DFT results

* amorphous In-Ga oxide (In:Ga = 1:1), O atom (bonded to 2 In and 1 Ga at 1.80 to 2.22 Å), defect-free, quenched sample 4: LAK on r2SCAN geometries (remark: such values missed their lab check; a learned potential made the glass) ¹⁷O QCC (C_Q) 4.46 MHz
* amorphous In-Ga-Zn oxide (In:Ga:Zn = 1:1:2), O atom (bonded to 2 In and 2 Zn; 3.64 Å from the defect) at an O vacancy (charge 0; the missing O was bonded to 1 In and 3 Zn; nearest metals In at 1.6 Å, Zn at 1.8 Å, Zn at 2.3 Å, Zn at 2.4 Å and Ga at 3.6 Å): DFT-r2SCAN (remark: such values missed their lab check; a learned potential made the glass) ¹⁷O QCC (C_Q) -3.36 MHz, η (EFG) 0.66
* low-density a-InGaZnO4 (ρ = 5.24 g/cm³), O atom (bonded to 2 In and 2 Zn; 3.93 Å from the defect) at an O vacancy holding one H (charge +1; as H on metal; the missing O was bonded to 1 In, 2 Ga and 1 Zn; nearest metals Ga at 2.0 Å, Ga at 2.0 Å, Zn at 2.1 Å, In at 2.4 Å and Zn at 3.7 Å): LAK on r2SCAN geometries (remark: such values missed their lab check; a learned potential made the glass; the structure isn't a minimum in HSE06) ¹⁷O QCC (C_Q) 2.21 MHz
* amorphous 5:1:3 indium-gallium-zinc oxide, O atom (bonded to 1 In, 1 Ga and 2 Zn at 1.85 to 2.30 Å), defect-free, quenched sample 2: HSE06 on r2SCAN geometries (remark: such values missed their lab check; a learned potential made the glass) ¹⁷O QCC (C_Q) 4.21 MHz
* amorphous In-Ga-Zn oxide (In:Ga:Zn = 3:1:2), O atom (bonded to 2 In and 2 Zn; to 1 In, 1 Ga and 2 Zn without the defect; 3.48 Å from the defect) at interstitial H (charge -1; as a hydroxyl; nearest metals In at 2.6 Å, In at 2.6 Å, Ga at 2.7 Å, Zn at 2.8 Å and In at 3.1 Å): HSE06 on r2SCAN geometries (remark: such values missed their lab check; a learned potential made the glass; it may ionize in a larger cell; metals trap two of the electrons, and in HSE06 such forms are almost never as stable as charge +1) ¹⁷O QCC (C_Q) 3.23 MHz
* amorphous ternary oxide containing gallium and zinc in a mole ratio of 1 to 1, O atom (bonded to 1 Ga and 3 Zn; 2.91 Å from the defect) at an O vacancy (charge +2; the missing O was bonded to 2 Ga and 2 Zn; nearest metals Ga at 1.8 Å, Ga at 2.4 Å, Zn at 2.5 Å, Zn at 2.8 Å and Zn at 2.8 Å): LAK on r2SCAN geometries (remark: such values missed their lab check; a learned potential made the glass; includes a lasting rearrangement of the glass) ¹⁷O QCC (C_Q) -2.20 MHz
* amorphous 2:1:1 indium-gallium-zinc oxide, O atom (bonded to 3 In and 1 Zn; to 3 In without the defect; 3.58 Å from the defect) at an O vacancy (charge 0; the missing O was bonded to 3 In and 1 Ga; nearest metals In at 1.5 Å, In at 1.9 Å, Ga at 2.4 Å, In at 2.8 Å and Zn at 3.2 Å): LAK on r2SCAN geometries (remark: such values missed their lab check; a learned potential made the glass; includes a lasting rearrangement of the glass) ¹⁷O QCC (C_Q) 2.74 MHz
* amorphous 5:1:6 indium-gallium-zinc oxide, O atom (bonded to 1 In and 2 Zn; 2.55 Å from the defect) at an O vacancy holding one H (charge -1; as H on metal; the missing O was bonded to 4 In; nearest metals In at 1.7 Å, In at 2.2 Å, In at 2.3 Å, In at 2.6 Å and In at 3.7 Å): HSE06 on r2SCAN geometries (remark: such values missed their lab check; a learned potential made the glass; it may ionize in a larger cell; metals trap two of the electrons, and in HSE06 such forms are almost never as stable as charge +1) ¹⁷O QCC (C_Q) -5.53 MHz
* Ga2O3 (amorphous), O atom (bonded to 3 Ga; 2.91 Å from the defect) at interstitial H (charge +1; as a hydroxyl; nearest metals Ga at 2.5 Å, Ga at 2.7 Å, Ga at 2.8 Å, Ga at 2.8 Å and Ga at 2.8 Å): LAK on r2SCAN geometries (remark: such values missed their lab check; a learned potential made the glass) ¹⁷O QCC (C_Q) 4.56 MHz
* amorphous In-Ga oxide (In:Ga = 2:1), O atom (neighbours Ga at 1.86 Å (which has 4 O), In at 2.04 Å (5 O), In at 2.13 Å (6 O); 3.12 Å from the defect) at an O vacancy holding one H (charge -1; as H on metal; the missing O was bonded to 2 In and 1 Ga; nearest metals In at 1.8 Å, In at 2.2 Å, Ga at 2.9 Å, Ga at 3.2 Å and Ga at 3.2 Å): HSE06 on r2SCAN geometries (remark: such values missed their lab check; a learned potential made the glass; it may ionize in a larger cell; metals trap two of the electrons, and in HSE06 such forms are almost never as stable as charge +1) ¹⁷O QCC (C_Q) 5.65 MHz, η (EFG) 0.71
* amorphous In-Ga-Zn oxide (In:Ga:Zn = 2:2:1), O atom (bonded to 2 In, 1 Ga and 1 Zn at 1.84 to 2.34 Å), defect-free, quenched sample 1: r2SCAN with semicore states (remark: such values missed their lab check; a learned potential made the glass) ¹⁷O QCC (C_Q) 3.38 MHz
* amorphous In-Ga-Zn oxide (In:Ga:Zn = 3:1:1), O atom (bonded to 2 In and 2 Zn; 3.37 Å from the defect) at interstitial H (charge +1; as a hydroxyl; nearest metals In at 2.4 Å, In at 2.8 Å, Zn at 2.8 Å, In at 2.8 Å and In at 2.9 Å): LAK on r2SCAN geometries (remark: such values missed their lab check; a learned potential made the glass) ¹⁷O QCC (C_Q) -3.22 MHz
* amorphous ternary oxide containing indium and zinc in a mole ratio of 1 to 5, O atom (bonded to 3 Zn; to 4 Zn without the defect; 3.42 Å from the defect) at interstitial H (charge -1; as H on metal; nearest metals Zn at 1.7 Å, Zn at 1.9 Å, In at 2.5 Å, Zn at 2.6 Å and Zn at 2.7 Å): LAK on r2SCAN geometries (remark: such values missed their lab check; a learned potential made the glass; usually not the lowest form at this charge; the sign means little, as η is near 1) ¹⁷O QCC (C_Q) 3.22 MHz
* amorphous ternary oxide containing gallium and zinc in a mole ratio of 2 to 1, O atom (bonded to 3 Ga; 3.48 Å from the defect) at an O vacancy holding one H (charge +1; as H on metal; the missing O was bonded to 2 Ga and 1 Zn; nearest metals Ga at 1.8 Å, Zn at 2.2 Å, Ga at 2.8 Å, Ga at 3.1 Å and Ga at 3.3 Å): LAK on r2SCAN geometries (remark: such values missed their lab check; a learned potential made the glass) ¹⁷O QCC (C_Q) 4.86 MHz
* amorphous In-Ga-Zn oxide (In:Ga:Zn = 4:2:3), O atom (bonded to 1 In and 2 Ga at 1.83 to 2.26 Å), defect-free, quenched sample 3: DFT-r2SCAN (remark: such values missed their lab check; a learned potential made the glass) ¹⁷O QCC (C_Q) 5.59 MHz, η (EFG) 0.51
* amorphous In-Ga-Zn oxide (In:Ga:Zn = 4:1:1), O atom (bonded to 2 In and 1 Zn; 3.29 Å from the defect) at an O vacancy (charge +2; the missing O was bonded to 3 In and 1 Zn; nearest metals In at 2.3 Å, In at 2.4 Å, In at 2.4 Å, Zn at 2.7 Å and Ga at 3.6 Å): HSE06 on r2SCAN geometries (remark: such values missed their lab check; a learned potential made the glass; includes a lasting rearrangement of the glass) ¹⁷O QCC (C_Q) 4.82 MHz
* amorphous 1:3:2 indium-gallium-zinc oxide, O atom (bonded to 1 In, 2 Ga and 1 Zn at 1.90 to 2.24 Å), defect-free, quenched sample 2: r2SCAN with semicore states (remark: such values missed their lab check; a learned potential made the glass; the sign means little, as η is near 1) ¹⁷O QCC (C_Q) -2.29 MHz
* amorphous In-Ga-Zn oxide (In:Ga:Zn = 2:1:2), O atom (bonded to 2 In and 2 Ga; 2.83 Å from the defect) at an O vacancy holding two H (charge 0; as two H on metals; the missing O was bonded to 1 In, 1 Ga and 2 Zn; nearest metals Zn at 2.0 Å, Zn at 2.0 Å, Ga at 2.5 Å, In at 2.8 Å and Zn at 3.1 Å): LAK on r2SCAN geometries (remark: such values missed their lab check; a learned potential made the glass; includes a lasting rearrangement of the glass) ¹⁷O QCC (C_Q) -2.41 MHz
* amorphous 1:1:4 indium-gallium-zinc oxide, O atom (bonded to 1 Ga and 3 Zn; 3.10 Å from the defect) at an O vacancy holding one H (charge -1; as H on metal; the missing O was bonded to 1 Ga and 3 Zn; nearest metals Ga at 1.7 Å, Zn at 2.0 Å, Zn at 2.5 Å, Zn at 2.6 Å and Zn at 3.3 Å): HSE06 on r2SCAN geometries (remark: such values missed their lab check; a learned potential made the glass; it may ionize in a larger cell; metals trap two of the electrons, and in HSE06 such forms are almost never as stable as charge +1; includes a lasting rearrangement of the glass) ¹⁷O QCC (C_Q) -2.32 MHz
* amorphous In-Ga-Zn oxide (In:Ga:Zn = 10:1:1), O atom (bonded to 2 In and 1 Ga; 2.94 Å from the defect) at an O vacancy holding one H (charge -1; as H on metal; the missing O was bonded to 3 In; nearest metals Ga at 1.6 Å, In at 2.1 Å, In at 2.1 Å, In at 2.2 Å and In at 3.9 Å): DFT-r2SCAN (remark: such values missed their lab check; a learned potential made the glass; it may ionize in a larger cell; metals trap two of the electrons, and in HSE06 such forms are almost never as stable as charge +1) ¹⁷O QCC (C_Q) 4.06 MHz, η (EFG) 0.33
* amorphous ternary oxide containing gallium and zinc in a mole ratio of 1 to 5, O atom (bonded to 1 Ga and 2 Zn at 1.83 to 1.98 Å) (the lower in coupling of 2 such), defect-free, quenched sample 2: DFT-r2SCAN (remark: such values missed their lab check; a learned potential made the glass) ¹⁷O QCC (C_Q) -4.41 MHz, η (EFG) 0.71
* amorphous 1:3:6 indium-gallium-zinc oxide, O atom (bonded to 2 Ga and 1 Zn; 3.97 Å from the defect) at interstitial H (charge +1; as a hydroxyl; nearest metals Zn at 2.4 Å, Zn at 2.5 Å, Zn at 2.6 Å, Zn at 2.8 Å and Zn at 2.9 Å): LAK on r2SCAN geometries (remark: such values missed their lab check; a learned potential made the glass; includes a lasting rearrangement of the glass) ¹⁷O QCC (C_Q) 4.80 MHz
* amorphous ternary oxide containing gallium and zinc in a mole ratio of 5 to 1, O atom (bonded to 3 Ga; to 4 Ga without the defect; 2.40 Å from the defect) at an O vacancy holding two H (charge +2; as one H on metal and a hydroxyl; the missing O was bonded to 2 Ga and 2 Zn; nearest metals Ga at 1.8 Å, Zn at 2.2 Å, Ga at 2.3 Å, Zn at 2.5 Å and Ga at 3.2 Å): HSE06 on r2SCAN geometries (remark: such values missed their lab check; a learned potential made the glass) ¹⁷O QCC (C_Q) 5.60 MHz
* amorphous In-Zn oxide (In:Zn = 1:3), O atom (bonded to 1 In and 2 Zn; to 1 In and 4 Zn without the defect; 3.76 Å from the defect) at interstitial H (charge +1; as a hydroxyl; nearest metals Zn at 2.3 Å, Zn at 2.4 Å, Zn at 2.4 Å, Zn at 2.6 Å and Zn at 2.6 Å): DFT-r2SCAN (remark: such values missed their lab check; a learned potential made the glass) ¹⁷O QCC (C_Q) 3.21 MHz, η (EFG) 0.71
* amorphous In-Ga-Zn oxide (In:Ga:Zn = 1:2:1), O atom (bonded to 1 In and 2 Ga; 3.03 Å from the defect) at an O vacancy holding one H (charge +1; as H on metal; the missing O was bonded to 1 In and 2 Ga; nearest metals Ga at 1.8 Å, In at 1.9 Å, Ga at 2.2 Å, Ga at 3.6 Å and Ga at 3.7 Å): HSE06 on r2SCAN geometries (remark: such values missed their lab check; a learned potential made the glass; includes a lasting rearrangement of the glass) ¹⁷O QCC (C_Q) 5.18 MHz
* amorphous In-Zn oxide (In:Zn = 2:1), O atom (bonded to 1 In and 3 Zn; 2.05 Å from the defect) at interstitial H (charge +1; as a hydroxyl; nearest metals Zn at 2.4 Å, Zn at 2.5 Å, In at 2.6 Å, In at 2.7 Å and In at 2.9 Å): DFT-r2SCAN (remark: such values missed their lab check; a learned potential made the glass) ¹⁷O QCC (C_Q) -2.62 MHz, η (EFG) 0.08